{"formula": "ordered Hf0.75Ti0.25Si", "sg": "Cmmm", "xc": "AM05", "enthalpy of formation [eV atom⁻¹]": -0.56}
{"formula": "InB7N8", "sg": "Imm2", "xc": "LDA", "enthalpy of formation [eV atom⁻¹]": -0.74}
{"formula": "Sb2AlP2As", "sg": "P3m1", "xc": "PBE", "enthalpy of formation [eV atom⁻¹]": -0.04}
{"formula": "AsNbO4", "sg": "Pnna", "xc": "SevenNet-0 (machine-learned potential)", "enthalpy of formation [eV atom⁻¹]": -1.97}
{"formula": "PdCoGe2", "sg": "Pmn21", "xc": "PBE", "enthalpy of formation [eV atom⁻¹]": -0.22}
{"formula": "ordered In0.25Ga0.75Te", "sg": "P3m1", "xc": "r2SCAN", "remark": "doubtful: it includes the strain energy of another functional's geometry", "enthalpy of formation [eV atom⁻¹]": -0.42}
{"formula": "HfTi", "sg": "Pm-3m", "xc": "PBEsol", "enthalpy of formation [eV atom⁻¹]": 0.13}
{"formula": "TiMnRh6", "sg": "P63/mmc", "xc": "PBE", "enthalpy of formation [eV atom⁻¹]": -0.37}
{"formula": "CdRuP2", "sg": "R3m", "xc": "r2SCAN", "enthalpy of formation [eV atom⁻¹]": 0.00}
{"formula": "ordered Ga1.5Al1.5AsN2", "sg": "Cm", "xc": "PET-OMat-S (machine-learned potential)", "enthalpy of formation [eV atom⁻¹]": -0.61}
{"formula": "Mn3SnN", "sg": "Pm-3m", "xc": "PBE", "enthalpy of formation [eV atom⁻¹]": -0.16}
{"formula": "ordered Cs1.5Rb0.5LiInBr6", "sg": "R3m", "xc": "r2SCAN", "enthalpy of formation [eV atom⁻¹]": -1.73}